Calculations on TiRh2Zn in Pmmm with r²SCAN yield a dimensionless electron–phonon coupling λ_el-ph of 0.096 and an electronic mean free path at T = 300 K of 24.47 nm.
With r²SCAN, we obtain for the Pt-Ni-Cu-Al compound PtNiCuAl3 in P3m1, No. 156 ([1-100] axis strained uniaxially by -2.4%) a dimensionless electron–phonon coupling λ_el-ph of 0.346 and an electronic mean free path at T = 300 K of 15.49 nm.
Calculations on Ca2Pd2Mg in Immm with r²SCAN yield a dimensionless electron–phonon coupling λ_el-ph of 0.169 and an electronic mean free path at T = 300 K of 20.71 nm.
Calculations on the Ti-Ta-Mo compound TiTaMo2 in Pmmm, No. 47 with r²SCAN yield a dimensionless electron–phonon coupling λ_el-ph of 0.933 and an electronic mean free path at T = 300 K of 3.567 nm.
Calculations on the strontium cadmium silicide Sr2CdSi in Amm2, No. 38 (in the Sr2InSi lattice) with PBEsol (remark: doubtful) yield a dimensionless electron–phonon coupling λ_el-ph of 0.373 and an electronic mean free path at T = 300 K of 3.199 nm.
Calculations on the Y-Pd-Zn-Al compound Y2PdZnAl4 in Amm2, No. 38 with r²SCAN yield a dimensionless electron–phonon coupling λ_el-ph of 0.304 and an electronic mean free path at T = 300 K of 7.567 nm.
With PBEsol, we obtain for the Cu-Pt compound Cu2Pt in Fd-3m, No. 227 a dimensionless electron–phonon coupling λ_el-ph of 0.204 and an electronic mean free path at T = 300 K of 20.33 nm.
With PBEsol, we obtain for the lithium barium niobium oxide LiBa2NbO6 in Fm-3m, No. 225 (remark: doubtful: a missing or small moment may come from starting with too little spin, or none) a dimensionless electron–phonon coupling λ_el-ph of 0.751 and an electronic mean free path at T = 300 K of 0.900 nm.
Calculations on Zr2ZnIn in Cmmm with r²SCAN yield a dimensionless electron–phonon coupling λ_el-ph of 0.389 and an electronic mean free path at T = 300 K of 5.962 nm.
Calculations on the Ir-Zn compound Ir3Zn in Pmmm, No. 47 with r²SCAN yield a dimensionless electron–phonon coupling λ_el-ph of 0.374 and an electronic mean free path at T = 300 K of 5.919 nm.
Calculations on the zirconium nitride Zr4N3 in Cmmm, No. 65 (in the Ti4N3 lattice) with PBEsol yield a dimensionless electron–phonon coupling λ_el-ph of 0.434 and an electronic mean free path at T = 300 K of 8.595 nm.
Calculations on Al3 Cu2 Pd1 Sc1 Zr2 in Amm2, No. 38 with r²SCAN yield a dimensionless electron–phonon coupling λ_el-ph of 0.373 and an electronic mean free path at T = 300 K of 4.237 nm.
With r²SCAN, we obtain for ordered Mg3Ga0.5Al0.5 in Amm2, No. 38 a dimensionless electron–phonon coupling λ_el-ph of 0.534 and an electronic mean free path at T = 300 K of 9.584 nm.
Calculations on ZrTiMo2N2 in Pm with r²SCAN yield a dimensionless electron–phonon coupling λ_el-ph of 0.545 and an electronic mean free path at T = 300 K of 3.694 nm.
With PBEsol, we obtain for Nb2Al3 in Fdd2 a dimensionless electron–phonon coupling λ_el-ph of 0.583 and an electronic mean free path at T = 300 K of 2.754 nm.
With PBEsol, we obtain for the cobalt hafnium niobium silicide Co4HfNbSi4 in Cmmm, No. 65 (in the Co4HfZrSi4 lattice) a dimensionless electron–phonon coupling λ_el-ph of 0.236 and an electronic mean free path at T = 300 K of 7.766 nm.
With r²SCAN, we obtain for TiMoN in Pmn21 a dimensionless electron–phonon coupling λ_el-ph of 0.486 and an electronic mean free path at T = 300 K of 4.352 nm.
Calculations on WVSiGe in Pmm2 (on the lattice of WTiSiGe) with r²SCAN yield a dimensionless electron–phonon coupling λ_el-ph of 0.567 and an electronic mean free path at T = 300 K of 3.570 nm.
With PBEsol, we obtain for ditungsten nitride in Pnnm, No. 58 (in the Nb2N lattice) a dimensionless electron–phonon coupling λ_el-ph of 1.085 and an electronic mean free path at T = 300 K of 2.005 nm.
Calculations on ordered BaSi0.5Ge0.5 in Amm2, No. 38 with PBEsol (remark: doubtful) yield a dimensionless electron–phonon coupling λ_el-ph of 0.205 and an electronic mean free path at T = 300 K of 8.295 nm.
With PBEsol, we obtain for the rhenium germanide ReGe in P2_13, No. 198 a dimensionless electron–phonon coupling λ_el-ph of 0.673 and an electronic mean free path at T = 300 K of 2.030 nm.
Calculations on the scandium zirconium nitride ScZr2N3 in Immm, No. 71 with r²SCAN yield a dimensionless electron–phonon coupling λ_el-ph of 0.544 and an electronic mean free path at T = 300 K of 7.586 nm.
With r²SCAN, we obtain for marcasite-type nickel diantimonide a dimensionless electron–phonon coupling λ_el-ph of 0.281 and an electronic mean free path at T = 300 K of 12.12 nm.
With r²SCAN, we obtain for the strontium lithium silicide Sr2LiSi in Amm2, No. 38 (in the Sr2CuSi lattice) a dimensionless electron–phonon coupling λ_el-ph of 0.553 and an electronic mean free path at T = 300 K of 2.760 nm.